bixbyite indium oxide in Ia-3, no. 206, F_O–Zn_In, charge +1, spin 1/2, on the In site with 6 O at a mean 2.19 Å, about C1 symmetry, nucleus: In with 6 O at 2.17 to 2.22 Å, 2.22 Å from the atom with the most spin by HSE06 => ¹¹⁵In nuclear quadrupole coupling constant 152 MHz, electric field gradient asymmetry parameter 0.21, site spin magnetisation (Voronoi-cell integration) -0.004 electrons, s-orbital spin population in the atom's PAW sphere -0.003 electrons, atomic p spin population ρp (PAW sphere) -0.003 electrons, d-projected spin magnetization within the atom's PAW sphere 0.001 electrons